{"formula": "CaMgSb", "sg": "I4/mmm", "xc": "r2SCAN+rVV10", "shear modulus [GPa]": 33.5, "Young's modulus [GPa]": 81.5, "Poisson ratio": 0.22, "density [g/cm³]": 3.90, "hydrostatic bulk modulus [GPa]": 47.7, "universal anisotropy index": 0.36}
{"formula": "Cu10Zn4FeGe5S20", "sg": "C2, no. 5", "xc": "r2SCAN meta-GGA", "shear modulus [GPa]": 36.6, "Young's modulus [GPa]": 95.7, "Poisson ratio": 0.31, "density [g/cm³]": 4.39, "hydrostatic bulk modulus [GPa]": 83.3, "universal anisotropy index": 0.88}
{"formula": "Na2Nb4O7(SeO3)4", "sg": "P-1, no. 2", "xc": "r2SCAN meta-GGA", "shear modulus [GPa]": 36.6, "Young's modulus [GPa]": 91.6, "Poisson ratio": 0.25, "density [g/cm³]": 4.11, "hydrostatic bulk modulus [GPa]": 55.3, "universal anisotropy index": 1.3}
{"formula": "BaCu2Au3", "sg": "P6/mmm, no. 191", "xc": "r2SCAN meta-GGA", "shear modulus [GPa]": 20.5, "Young's modulus [GPa]": 57.1, "Poisson ratio": 0.39, "density [g/cm³]": 11.8, "hydrostatic bulk modulus [GPa]": 86.7, "universal anisotropy index": 1.6}
{"formula": "V2Se", "sg": "P4/nmm, no. 129", "xc": "r2SCAN+rVV10", "shear modulus [GPa]": 46.7, "Young's modulus [GPa]": 116, "Poisson ratio": 0.24, "density [g/cm³]": 6.30, "hydrostatic bulk modulus [GPa]": 60.7, "universal anisotropy index": 5.3}
{"formula": "ScP2O7", "sg": "P21, no. 4", "xc": "r2SCAN meta-GGA", "shear modulus [GPa]": 25.7, "Young's modulus [GPa]": 66.8, "Poisson ratio": 0.30, "density [g/cm³]": 2.43, "hydrostatic bulk modulus [GPa]": 48.8, "universal anisotropy index": 2.6}
{"formula": "La2MnSi2", "sg": "C2/m, no. 12", "xc": "r2SCAN meta-GGA", "shear modulus [GPa]": 44.4, "Young's modulus [GPa]": 108, "Poisson ratio": 0.22, "density [g/cm³]": 5.41, "hydrostatic bulk modulus [GPa]": 63.6, "universal anisotropy index": 0.59}
{"formula": "SrCa3Sn2", "sg": "Pmc21", "xc": "r2SCAN meta-GGA", "shear modulus [GPa]": 20.4, "Young's modulus [GPa]": 50.7, "Poisson ratio": 0.24, "density [g/cm³]": 3.67, "hydrostatic bulk modulus [GPa]": 32.3, "universal anisotropy index": 0.23}
{"formula": "NiZr2S4", "sg": "Cm, no. 8", "xc": "r2SCAN meta-GGA", "shear modulus [GPa]": 44.7, "Young's modulus [GPa]": 112, "Poisson ratio": 0.26, "density [g/cm³]": 4.53, "hydrostatic bulk modulus [GPa]": 76.6, "universal anisotropy index": 0.76}
{"formula": "Y4Ni3Pt", "sg": "Pmm2, no. 25", "xc": "r2SCAN meta-GGA", "shear modulus [GPa]": 22.2, "Young's modulus [GPa]": 61.4, "Poisson ratio": 0.38, "density [g/cm³]": 7.30, "hydrostatic bulk modulus [GPa]": 82.7, "universal anisotropy index": 2.5}
{"formula": "Y2NiMnO6", "sg": "C2/m, no. 12", "xc": "r2SCAN+U", "shear modulus [GPa]": 63.8, "Young's modulus [GPa]": 171, "Poisson ratio": 0.34, "density [g/cm³]": 5.92, "hydrostatic bulk modulus [GPa]": 177, "universal anisotropy index": 1.7}
{"formula": "Ta3Se2", "sg": "Aem2, no. 39", "xc": "r2SCAN+rVV10", "shear modulus [GPa]": 63.5, "Young's modulus [GPa]": 157, "Poisson ratio": 0.24, "density [g/cm³]": 11.8, "hydrostatic bulk modulus [GPa]": 92.6, "universal anisotropy index": 0.43}
{"formula": "Sc7Sb2Te2", "sg": "Imm2, no. 44", "xc": "r2SCAN meta-GGA", "shear modulus [GPa]": 34.7, "Young's modulus [GPa]": 89.9, "Poisson ratio": 0.29, "density [g/cm³]": 5.14, "hydrostatic bulk modulus [GPa]": 72.5, "universal anisotropy index": 0.68}
{"formula": "La3YS4", "sg": "C2/m, no. 12", "xc": "r2SCAN meta-GGA", "shear modulus [GPa]": 42.6, "Young's modulus [GPa]": 110, "Poisson ratio": 0.29, "density [g/cm³]": 5.40, "hydrostatic bulk modulus [GPa]": 87.0, "universal anisotropy index": 2.4}
{"formula": "La2Pd6Cu", "sg": "C2/m, no. 12", "xc": "r2SCAN meta-GGA", "shear modulus [GPa]": 31.0, "Young's modulus [GPa]": 85.4, "Poisson ratio": 0.38, "density [g/cm³]": 9.65, "hydrostatic bulk modulus [GPa]": 117, "universal anisotropy index": 0.36}
{"formula": "FeCo3Sb12", "sg": "R-3, no. 148", "xc": "r2SCAN meta-GGA", "shear modulus [GPa]": 62.8, "Young's modulus [GPa]": 152, "Poisson ratio": 0.21, "density [g/cm³]": 7.50, "hydrostatic bulk modulus [GPa]": 88.2, "universal anisotropy index": 0.16}